First-principles data

We ran LAK on r2SCAN geometries on an O atom (bonded to 1 In and 2 Ga; 2.84 Å from the defect) at an O vacancy (charge +2; the missing O was bonded to 2 In, 1 Ga and 1 Zn; nearest metals In at 2.0 Å, Zn at 2.1 Å, Ga at 2.3 Å, In at 2.8 Å and In at 2.8 Å) in InGaZnO$_4$ (amorphous, quench rate = 3 K/ps) (remark: such values missed their lab check; a learned potential made the glass; includes a lasting rearrangement of the glass) and found that its electric quadrupole coupling constant C_Q of the O-17 nucleus is 5.52 MHz.
When an O atom (bonded to 4 In; 2.66 Å from the defect) at an O vacancy holding two H (charge 0; as two H on metals; the missing O was bonded to 4 In; nearest metals In at 2.1 Å, In at 2.4 Å, In at 2.7 Å, In at 2.8 Å and In at 3.5 Å) in amorphous In$_2$O$_3$ (a-In$_2$O$_3$) is calculated with LAK on r2SCAN geometries (remark: such values missed their lab check; a learned potential made the glass; includes a lasting rearrangement of the glass), the electric quadrupole coupling constant C_Q of the O-17 nucleus is 2.05 MHz.
We ran r2SCAN with semicore states on an O atom (bonded to 2 In and 2 Zn at 1.93 to 2.28 Å) in non-crystalline In–Ga–Zn oxide with [In]:[Ga]:[Zn] = 1:3:2 (defect-free, quenched sample 1) (remark: such values missed their lab check; a learned potential made the glass) and found that its electric quadrupole coupling constant C_Q of the O-17 nucleus is 2.74 MHz.
We ran HSE06 on r2SCAN geometries on an O atom (bonded to 1 In, 2 Ga and 1 Zn; to 1 In and 2 Ga without the defect; 3.43 Å from the defect) at interstitial H (charge -1; as H on metal; nearest metals Ga at 1.6 Å, In at 2.7 Å, Zn at 2.8 Å, In at 3.1 Å and Ga at 3.5 Å) in non-crystalline In–Ga–Zn oxide with [In]:[Ga]:[Zn] = 2:2:1 (remark: such values missed their lab check; a learned potential made the glass; usually not the lowest form at this charge; includes a lasting rearrangement of the glass) and found that its electric quadrupole coupling constant C_Q of the O-17 nucleus is 3.22 MHz.